Calculated properties

LiAgGa2S4 (#121), +2.4% biaxial strain in the (001) plane, other dimensions held by DFT-LDA -> lowest ω_opt(Γ) (< 0 if imaginary) 64.91 1/cm
CuAl3Sb2Te2 (#115) by PET-OMAD-S (machine-learned potential) -> lowest ω_opt(Γ) (< 0 if imaginary) 50.76 1/cm
CsCl-type ruthenium monosilicide (#221), -3.6% uniaxial strain along [111], other dimensions held by PET-OMAD-S (machine-learned potential) -> lowest ω_opt(Γ) (< 0 if imaginary) 241.6 1/cm
K2AuBr2Cl2 (#65), -0.5% biaxial strain in the (001) plane by HSE06 hybrid DFT -> lowest ω_opt(Γ) (< 0 if imaginary) 43.17 1/cm
Mg2LaTaO6 (#148) by CAM-B3LYP -> lowest ω_opt(Γ) (< 0 if imaginary) 82.71 1/cm
Ga2AlN2P (#44), +0.5% biaxial strain in the (100) plane by DFT (PBEsol) -> lowest ω_opt(Γ) (< 0 if imaginary) 149.4 1/cm
In3BN3P (#156), +2% biaxial strain in the (11-20) plane, other dimensions held by MACE-MPA-0 (machine-learned potential) -> lowest ω_opt(Γ) (< 0 if imaginary) 50.29 1/cm
Pd3Si2 (#166), -2.4% biaxial strain in the (0001) plane by MACE-MPA-0 (machine-learned potential) -> lowest ω_opt(Γ) (< 0 if imaginary) 61.18 1/cm
MgLu2SnO6 (R-3), on the lattice of MgLa2SnO6 by DFT (PBEsol) -> lowest ω_opt(Γ) (< 0 if imaginary) 115.0 1/cm, orientationally averaged electronic relative permittivity ε_r,∞ 4.157, n_avg (long-wavelength limit, mean over directions) 2.039, signed birefringence (n_ε − n_ω) -0.034
Ca4Pt (P2/m) by DFT (PBEsol) -> lowest ω_opt(Γ) (< 0 if imaginary) 58.23 1/cm
LaPt3Cu2 (#191) by DFT (PBEsol) -> lowest ω_opt(Γ) (< 0 if imaginary) 33.62 1/cm, phonon resistivity ρ_ph parallel to c at T = 300 K 14.51 uOhm cm
Ta2NbAu (#123) by DFT-LDA -> lowest ω_opt(Γ) (< 0 if imaginary) 107.6 1/cm